Calculated properties

Crystal & Space group & System & Method & Result \\
\hline
triclinic MgGaAlSe$_{2}$Te$_{2}$ & P1, no. 1 & Bi on the Se site (BiSe) (site 1 of 2), 1 in every 10 substituted & DD-r²SCANH & calculated widest gap near the Fermi level 1.637 eV; calculated gap between filled and empty levels 1.637 eV; net spin moment of the cell 1 μB; largest spin moment on one atom 0.324 μB \\
monoclinic YHOS & P2$_{1}$/m, no. 11 & - & r²SCAN+D3(BJ) & calculated widest gap near the Fermi level 3.043 eV; calculated gap between filled and empty levels 3.043 eV \\
SrVP2O8 & C2/m & Se substituting for O (site 2 of 3), 1 in 24 & PBEsol & calculated widest gap near the Fermi level 0.852 eV; calculated gap between filled and empty levels 0.000 eV \\
trigonal HgZn$_{5}$S$_{5}$Se & P3m1, no. 156 & - & B1WC & calculated widest gap near the Fermi level 1.954 eV; calculated gap between filled and empty levels 1.954 eV \\
orthorhombic lithium metasilicate & Cmc2$_{1}$, no. 36 & - & LAK & calculated widest gap near the Fermi level 6.331 eV; calculated gap between filled and empty levels 6.331 eV \\
NaPb2O6I & P21/c & - & HSE12 & calculated widest gap near the Fermi level 4.814 eV; calculated gap between filled and empty levels 4.814 eV \\
rhombohedral CaIn$_{2}$TiO$_{6}$ & R3, no. 146 & - & r²SCAN & calculated widest gap near the Fermi level 3.366 eV; calculated gap between filled and empty levels 3.366 eV \\
monoclinic SrPS$_{3}$ & P2$_{1}$/c, no. 14 & Sn on the P site (SnP), 25% Sn doping & HSE06 & calculated widest gap near the Fermi level 2.580 eV; calculated gap between filled and empty levels 0.912 eV; net spin moment of the cell 1 μB; largest spin moment on one atom 0.112 μB \\